First-principles data

According to r2SCAN+rVV10, Hf-site Zr (ZrHf) (site 1 of 2) in Hf$_4$CaS$_8$ (space group #166) (1 in 8) has a ΔE$_{sub}$ of -0.18 eV.